At the r2SCAN level, orthorhombic Ag-Zn-Al compound Ag6Zn4Al (space group #63) shows a reflectance at 450 nm of 73 %, a reflectance at 550 nm of 79 %, a reflectance at 633 nm of 82 % and a reflectance at 650 nm of 82 %.
According to r2SCAN, tetragonal Zn-In-Sn compound Zn2In2Sn (space group #127) has a reflectance at 450 nm of 88 %, a reflectance at 550 nm of 88 %, a reflectance at 633 nm of 88 % and a reflectance at 650 nm of 88 %.
According to r2SCAN, monoclinic Hf-Ni-Ir compound Hf2NiIr (space group #11) has a reflectance at 450 nm of 47 %, a reflectance at 550 nm of 55 %, a reflectance at 633 nm of 57 % and a reflectance at 650 nm of 58 %.
According to r2SCAN, MoZn3 (space group Pm-3m) has a reflectance at 450 nm of 49 %, a reflectance at 550 nm of 42 %, a reflectance at 633 nm of 40 % and a reflectance at 650 nm of 39 %.
According to r2SCAN, DyAgPb (space group P63mc) has a reflectance at 450 nm of 50 %, a reflectance at 550 nm of 55 %, a reflectance at 633 nm of 58 % and a reflectance at 650 nm of 58 %.
According to r2SCAN, orthorhombic Pd4SbTe (space group #36) has a reflectance at 450 nm of 49 %, a reflectance at 550 nm of 55 %, a reflectance at 633 nm of 61 % and a reflectance at 650 nm of 60 %.
At the r2SCAN level, monoclinic MoCrSi4 (molybdenum chromium silicide) (space group #12) shows a reflectance at 450 nm of 51 %, a reflectance at 550 nm of 46 %, a reflectance at 633 nm of 45 % and a reflectance at 650 nm of 45 %.
At the r2SCAN+rVV10 level, orthorhombic La-Sn-Bi compound La2SnBi5 (space group #65) shows a reflectance at 450 nm of 63 %, a reflectance at 550 nm of 66 %, a reflectance at 633 nm of 69 % and a reflectance at 650 nm of 69 %.
At the r2SCAN+rVV10 level, HfPoS (space group P3m1) shows a reflectance at 450 nm of 29 %, a reflectance at 550 nm of 29 %, a reflectance at 633 nm of 46 % and a reflectance at 650 nm of 50 %.
At the r2SCAN level, orthorhombic La4Rh3Si (lanthanum rhodium silicide) (space group #25) shows a reflectance at 450 nm of 54 %, a reflectance at 550 nm of 56 %, a reflectance at 633 nm of 57 % and a reflectance at 650 nm of 57 %.
According to r2SCAN, tetragonal ordered Hf3In0.5Ga0.5 (space group #123) has a reflectance at 450 nm of 54 %, a reflectance at 550 nm of 58 %, a reflectance at 633 nm of 65 % and a reflectance at 650 nm of 64 %.
According to r2SCAN, tetragonal Fe-Pt-Ag compound FePt5Ag2 (space group #139) has a reflectance at 450 nm of 66 %, a reflectance at 550 nm of 67 %, a reflectance at 633 nm of 68 % and a reflectance at 650 nm of 68 %.
At the r2SCAN level, tetragonal Ta-Tc compound Ta5Tc3 (space group #123) shows a reflectance at 450 nm of 58 %, a reflectance at 550 nm of 58 %, a reflectance at 633 nm of 58 % and a reflectance at 650 nm of 58 %.
At the r2SCAN level, SrAgZnSn2 (space group I-4m2) shows a reflectance at 450 nm of 56 %, a reflectance at 550 nm of 50 %, a reflectance at 633 nm of 48 % and a reflectance at 650 nm of 48 %.
At the r2SCAN level, trigonal CuZnGaF6 (copper zinc gallium fluoride) (space group #163) shows a reflectance at 450 nm of 5 %, a reflectance at 550 nm of 5 %, a reflectance at 633 nm of 6 % and a reflectance at 650 nm of 6 %.
According to r2SCAN, orthorhombic ordered Nb3In0.75Ga0.25 (space group #47) has a reflectance at 450 nm of 56 %, a reflectance at 550 nm of 57 %, a reflectance at 633 nm of 61 % and a reflectance at 650 nm of 61 %.
According to r2SCAN, tetragonal Y-Sc-Ag compound Y4ScAg (space group #123) has a reflectance at 450 nm of 49 %, a reflectance at 550 nm of 48 %, a reflectance at 633 nm of 49 % and a reflectance at 650 nm of 49 %.
According to r2SCAN, tetragonal Sr-Au-Zn compound SrAu3Zn (space group #107) has a reflectance at 450 nm of 63 %, a reflectance at 550 nm of 69 %, a reflectance at 633 nm of 67 % and a reflectance at 650 nm of 67 %.
At the r2SCAN level, tetragonal TaNi4P2 (tantalum nickel phosphide) (space group #136) shows a reflectance at 450 nm of 42 %, a reflectance at 550 nm of 45 %, a reflectance at 633 nm of 49 % and a reflectance at 650 nm of 49 %.
According to r2SCAN, RhSe (space group R3m) has a reflectance at 450 nm of 54 %, a reflectance at 550 nm of 50 %, a reflectance at 633 nm of 48 % and a reflectance at 650 nm of 48 %.
According to r2SCAN, orthorhombic Y-Au-Al compound YAuAl (space group #62) has a reflectance at 450 nm of 45 %, a reflectance at 550 nm of 51 %, a reflectance at 633 nm of 57 % and a reflectance at 650 nm of 58 %.
At the r2SCAN level, AlB2-type manganese diboride shows a reflectance at 450 nm of 46 %, a reflectance at 550 nm of 47 %, a reflectance at 633 nm of 51 % and a reflectance at 650 nm of 52 %.
According to r2SCAN+rVV10, rhombohedral Y8Pt3Te4S (space group #166) has a reflectance at 450 nm of 32 %, a reflectance at 550 nm of 27 %, a reflectance at 633 nm of 20 % and a reflectance at 650 nm of 19 %.
According to r2SCAN, orthorhombic LaMg5Ge2 (lanthanum magnesium germanide) (space group #71) has a reflectance at 450 nm of 57 %, a reflectance at 550 nm of 53 %, a reflectance at 633 nm of 56 % and a reflectance at 650 nm of 57 %.
According to r2SCAN, monoclinic Pd-Ag compound Pd2Ag (space group #12) has a reflectance at 450 nm of 55 %, a reflectance at 550 nm of 59 %, a reflectance at 633 nm of 61 % and a reflectance at 650 nm of 61 %.
According to r2SCAN, Y2NiPd3Ge4 (space group P-4m2) has a reflectance at 450 nm of 44 %, a reflectance at 550 nm of 46 %, a reflectance at 633 nm of 58 % and a reflectance at 650 nm of 61 %.
According to r2SCAN, cubic Mg-Ir-Pt-In compound MgIrPtIn (space group #216) has a reflectance at 450 nm of 45 %, a reflectance at 550 nm of 54 %, a reflectance at 633 nm of 57 % and a reflectance at 650 nm of 58 %.
At the r2SCAN level, PdPtCu6 (space group P4/mmm) shows a reflectance at 450 nm of 56 %, a reflectance at 550 nm of 62 %, a reflectance at 633 nm of 67 % and a reflectance at 650 nm of 67 %.
According to r2SCAN, orthorhombic Ta3InC (tantalum indium carbide) (space group #63) has a reflectance at 450 nm of 46 %, a reflectance at 550 nm of 51 %, a reflectance at 633 nm of 53 % and a reflectance at 650 nm of 53 %.
According to r2SCAN, cubic Ti-Ni-Pt-Ga compound TiNiPtGa (space group #216) has a reflectance at 450 nm of 47 %, a reflectance at 550 nm of 48 %, a reflectance at 633 nm of 45 % and a reflectance at 650 nm of 44 %.
At the r2SCAN+rVV10 level, 1T-chromium ditelluride (space group #164) shows a reflectance at 450 nm of 42 %, a reflectance at 550 nm of 38 %, a reflectance at 633 nm of 31 % and a reflectance at 650 nm of 31 %.
At the r2SCAN level, tetragonal ordered CoRh2Ga0.5Al0.5 (space group #123) shows a reflectance at 450 nm of 56 %, a reflectance at 550 nm of 56 %, a reflectance at 633 nm of 57 % and a reflectance at 650 nm of 57 %.